[hybrid DFT (HSE06)] CaAlSiN3 (P2_1): calculated electronic band gap = 4.7 eV [measured: CaAlSiN3 (orthorhombic, Cmc21): band gap 4.91 eV]
[r²SCANh] Ca2LuNbO6 (R3): cell volume per atom = 13 Å3/atom
[DFT (r2SCAN)] B3O4F (Fdd2): formation energy from the elements = -2.6 eV atom⁻¹
[DFT (r2SCAN)] LiTcIr2 (P-6m2): cell volume per atom = 14 Å3/atom
[DFT (r2SCAN)] Ba(BF4)2 (C2/m): barium p-band centre (occupied states only) = -8.41 eV
[DFT (r2SCAN)] GdNi2Be3 (P6/mmm): magnetic moment = 1.3 μB per atom
[DFT (r2SCAN)] LiCu3SeS (P2_1): magnetic moment = 0.0 μB per atom
[DFT (r2SCAN)] Pt5TlSi (P4/mmm): ρ_calc = 17.63 g/cm^3, energy above the lowest-energy combination of other phases = 12 meV/atom, energy of cohesion = 5.40 eV atom⁻¹, total density of states (TDOS) at EF = 0.43 per eV per atom
[DFT-PBE] MgB2C2 (Pbcn): magnetic moment = 0.0 μB per atom
[DFT (r2SCAN)] RhPdBi4 (I422): shear modulus G = 15 GPa, elastic modulus (E) = 44 GPa
[hybrid DFT (HSE06)] ThOF2 (I41/amd): calculated electronic band gap = 7.0 eV
[r²SCAN+rVV10] NaC4Bi2 (P21/m): cell volume per atom = 19 Å3/atom
[DFT (r2SCAN)] Lu2Ag2Tl (P4/mbm): formation energy from the elements = -0.3 eV atom⁻¹
[DFT (r2SCAN)] CsBi2GaO5 (C2/m): ρ_calc = 6.66 g/cm^3, energy above the lowest-energy combination of other phases = 48 meV/atom, energy of cohesion = 4.04 eV atom⁻¹
[DD-r²SCANH with spin-orbit coupling] CsRbCl2 (Fm-3m): calculated electronic band gap = 8.6 eV
[r²SCAN+rVV10] HgReO4 (R-3m): calculated Eg (direct) = 4.01 eV
[hybrid DFT (HSE06)] Ag3InCl6 (P-31c): calculated electronic band gap = 3.1 eV
[r²SCANh] K6CrSbTe3 (P6_3mc): calculated electronic band gap = 0.0 eV
[DD-r²SCANH with spin-orbit coupling] Y2B4O8(C2O4) (P-1): calculated electronic band gap = 7.2 eV
[r²SCAN+rVV10 with independent particles and HSE06's gap, at 1030 nm] Li2ZnSiS4 (Pc), gap: HSE06, wavelength: 1030, thickness: 500: real part of the refractive index at 1030 nm (provided the direct gap exceeds the photon energy) = 2.13, optical birefringence at λ = 1030 nm (provided ħω is below the direct bandgap) = 0.019
[DFT (r2SCAN)] Cs2KGaP2 (Ibam): magnetic moment = 0.0 μB per atom
[r²SCAN+rVV10] AuAlTe2 (Ibam): magnetic moment = 0.0 μB per atom
[hybrid DFT (HSE06)] Tl2CuMoF6 (Fm-3m): calculated electronic band gap = 2.5 eV
[spin-polarised G0W0@HSE06 (with PBE+U's spin-orbit coupling added)] NaCoF3 (Cmcm): CBM spin splitting (G0W0+SOC, HSE06 starting point) = 0.00 eV, SOC-corrected G₀W₀ bandgap (HSE06 starting point) = 7.61 eV, offset of the lowest unoccupied d level above the conduction band edge from HSE06-based G₀W₀ including spin-orbit coupling = 0.49 eV
[DFT-PBE] YSe2 (P4/nmm): ρ_calc = 5.92 g/cm^3, energy above the lowest-energy combination of other phases = 25 meV/atom, energy of cohesion = 4.72 eV atom⁻¹, total density of states (TDOS) at EF = 0.15 per eV per atom
[HSE06 (with PBE's spin-orbit coupling added)] Rb2HgTe2 (Ibam), gap: HSE06, wavelength: 589, thickness: 500: calculated direct–fundamental bandgap difference ΔEg with spin-orbit coupling (SOC) = 0.12 eV
[r²SCAN+U] Cs2CoO3 (I2_12_12_1): cell volume per atom = 26 Å3/atom
[DFT (r2SCAN)] WBO4 (I4_1/amd): ρ_calc = 8.09 g/cm^3, energy above the lowest-energy combination of other phases = 108 meV/atom
[r²SCAN+rVV10] RbTaS3 (Pnma): ρ_calc = 4.45 g/cm^3, energy above the lowest-energy combination of other phases = -26 meV/atom, energy of cohesion = 5.01 eV atom⁻¹
[DFT (r2SCAN)] Hf2Pd2Tl (P4/mbm): center of gravity of the occupied Pd d-projected DOS = -4.10 eV
[DFT (r2SCAN)] Cs10Cu5O8 (I4/m): calculated Eg (direct) = 0.47 eV
[DFT (r2SCAN)] Lu2Cd (P6_3/mmc): ρ_calc = 9.96 g/cm^3, energy above the lowest-energy combination of other phases = 12 meV/atom, energy of cohesion = 3.45 eV atom⁻¹, total density of states (TDOS) at EF = 0.36 per eV per atom